Within PBE+D3(BJ), a sheet of Hf3TiS8 [P-3m1] (3 layers) (remark: doubtful) is found to have a cleaving energy of 0.50 J m-2.

Within DFT (PBEsol), Sc₂TaNbO₈ (scandium tantalum niobium oxide) [P2, no. 3] is found to have an E_form of -3.23 eV/atom.

ordered SnS₀.₅Te₀.₅ (010) [Cm, no. 8] (film 6.4 angstroms in thickness) was studied in DFT (PBEsol), where its electron affinity equals 4.16 eV.

CNZr₂ (101̄0) [R3̄m, no. 166] (film 5.6 angstroms in thickness) was studied in DFT (PBEsol), where its average DOS within approximately ±0.2 eV of the Fermi level equals 0.602 states/eV per atom.

eta-AuSn₄ (001) [Ccce, no. 68] (film 12.9 angstroms in thickness) was studied in DFT (LDA) (remark: doubtful: it includes the strain energy of another functional's geometry), where its surface energy per unit area equals 0.68 J m-2.

α-SSn (010) (film 8.1 angstroms in thickness) was studied in DFT (PBE), where its valence band maximum below the vacuum level equals 5.10 eV. Experimentally, SSn (Pnma) has an ionisation energy of 4.71 eV (single crystal, 300 K, XPS).

Within r2SCAN+rVV10, a neutral Ge vacancy in GeSiO4 [Cmmm] (24-atom cell, from the pure elements) (remark: doubtful: it includes the strain energy of another functional's geometry) is found to have a ΔEf of 11.81 eV.

Li₂ZrWO₆ (lithium zirconium tungsten oxide) [R3, no. 146] was studied in DFT (PBEsol), where its lattice parameter along the a axis equals 5.171 Å and its c equals 13.88 Å.

An ultrathin sheet of BiI₆Sb [R3, no. 146] (N = 2 layers) was studied in PBE+D3(BJ), where its valence band maximum below the vacuum level equals 6.13 eV.

CuAu-ordered GaSb₀.₅As₀.₅ [P4̄m2, no. 115] was studied in SevenNet-0 (machine-learned potential), where its highest Γ-point phonon frequency of the simulation cell equals 197.5 cm⁻¹ and its energy relative to the composition-weighted average of GaSb and GaAs in their F4̄3m forms equals 17.62 meV atom⁻¹.

Within DFT (PBEsol), a neutral S vacancy (site 1 of 4) in Sn4S5Se3 [Cm] (24-atom cell) is found to have an average outward displacement of the defect's nearest neighbors of 0.072 Å and a largest displacement magnitude among host-lattice atoms of 0.559 Å.

Ni (111) (film 4.1 angstroms in thickness) was studied in DFT (PBE), where its average DOS within approximately ±0.2 eV of the Fermi level equals 1.893 states/eV per atom, its spin polarization near the Fermi level equals -80.72 % and its maximum site-projected spin moment equals 0.763 μB.